[LAK on r²SCAN geometries] Br_Se-doped wurtzite CdSe (P63mc, 1.39% of Se sites, 2.4×10²⁰ cm⁻³), periodic impurity array (q = 0), undoped r2SCAN+rVV10 latt. params., w/o SOC (remark: not checked against measurements): rigid-band EF − E_CBM of the pure host at equal electron concentration = 0.740 eV, rigid-band density of states at the Fermi level of the undoped host at the same electron concentration = 6.9e+20 per eV per cm³
[r²SCAN molecular dynamics] fluorinated monoclinic HfO₂(1̄11) at a coverage of 18.3 F nm⁻², one impact of a neutral 25 eV Ar atom, impact at θi = 55°, aimed 1.85 Å off F lying 1.2 Å above the top and 0.91 Å off F lying 0.9 Å above the top, slab held at 0 K, depths counted downward from the highest host atom, negative above it (remark: the total energy wasn't well conserved; one trajectory, not a mean): instantaneous slab kinetic energy (t = 165.5 fs) = 9.31 eV, instantaneous slab kinetic energy (t = 207.5 fs) = 10.06 eV, instantaneous slab kinetic energy (t = 249.5 fs) = 6.38 eV
[rev-vdW-DF2] the reaction Ru(cyclo[CH2CHCHCHCHCH])* → Ru* + cyclo[CH2CHCHCHCHCH]* on Ru/Si-terminated CsCl-type RuSi(110) precovered with 14.4 Si per nm², 0.97 nm² cell (remark: this method puts whole depositions too far uphill): reaction energy with each species adsorbed separately = -0.04 eV
[DFT (LDA)] monoclinic ZrO₂, space group P21/c, with Ce substituted on 12.5% of the cation sublattice, epitaxially strained to the (111) plane of the polar phase at +2% biaxial strain, in its own lowest-energy orientation, single Zr₂₈Ce₄O₆₄ SQS (remark: not checked against measurements): energy relative to the polar o-phase (Pca2_1) film = 4.9 meV per formula unit
[r²SCAN+rVV10] β-phase Ga₂O₃ (010) facet with a hydroxyl layer of 5.8 terminally bound and 5.8 bridge-bonded OH per nm², N atom (in C4H13N2OSn; bonded to 2 C and Sn, and to Ga of the surface) of the adsorbed product of the step O-Sn(NMe2)3* + H2O → O-Sn(NMe2)2(OH)* + HNMe2 (earlier: Sn(NMe2)4 binds at O-H and loses NMe2 as HNMe2), at a coverage of 0.73/nm² (remark: the product may have lower forms): min. N-C bond distance = 1.47 Å, d_max(N–C) = 1.48 Å, interatomic distance between bonded N and Sn atoms = 2.23 Å, nitrogen–gallium bond distance to the surface = 2.04 Å, vertical distance above the highest heavy atom of the adsorbate-free surface = 0.1 Å
[RPBE//rev-vdW-DF2] the reaction Ru(Cp)* → Ru(cyclo[CCHCHCHCH])* + H* on Ru(0001) precovered with 3.9 O per nm², 1.02 nm² cell (remark: an adsorbate's ring lies on the surface, and has nearly left its metal; the top lies below the separated reactants or products): reverse activation barrier from the separately adsorbed products = -0.01 eV
[PBEsol on HSE06 geometries] ordered Hf₀.₅Zr₀.₅O₂ (space group Pc, #7), La–Ti complex (La(Zr)–Ti(Hf)), spin-1/2 center of approximate C1 symmetry in the 0 charge state, polar o-phase, Hf and Zr ordered on alternate (001) planes (remark: a lower, rearranged state exists): spin population summed over all Hf atoms = 0.00 electrons, spin population summed over all La atoms = 0.02 electrons, spin population summed over all O atoms = 1.01 electrons, spin population summed over all Ti atoms = -0.02 electrons, spin population summed over all Zr atoms = -0.01 electrons
[ωB97X-D3(BJ)] gaseous Y(iPr)Cl2⁺, doublet, cation of: dichloro(isopropyl)yttrium: central atom–ligand distance d(Y–C) = 2.534 Å, central atom–ligand distance d(Y–Cl) = 2.384 Å, θ_min(C–Y–Cl) = 112 deg, widest C–Y–Cl angle = 117 deg, bond angle ∠(Cl–Y–Cl) = 121 deg